First-principles data

- AsGeNiZr (P4/nmm, tetragonal), under 2 GPa pressure: r²SCAN net magnetic moment μ 0.09 μ_B/atom
- Te6TiVZr (Cm, monoclinic), (001) biaxial strain, ε = +1.6%: HSE06 net magnetic moment μ 0.20 μ_B/atom
- Fe4MoV5 (P4/mmm, tetragonal): PBEsol (remark: doubtful) net magnetic moment μ 0.25 μ_B/atom
- LuMn6Se8 (Fm-3m), +2% uniaxial strain along [111]: r²SCAN (remark: not the ground state) net magnetic moment μ 1.93 μ_B/atom
- CoP2U (P4/nmm, tetragonal), +3% strain along [001], no Poisson relaxation: LDA+SOC net magnetic moment μ 0.32 μ_B/atom
- BiCo3 (I4/mmm, tetragonal): r²SCAN net magnetic moment μ 1.19 μ_B/atom
- CoMnSi2Ti (I-4m2, tetragonal): SOGGA net magnetic moment μ 0.52 μ_B/atom
- Ag3Fe4Pt2 (Imm2, orthorhombic), keeping the Fe4Ni3Pt2 lattice: r²SCAN net magnetic moment μ 1.34 μ_B/atom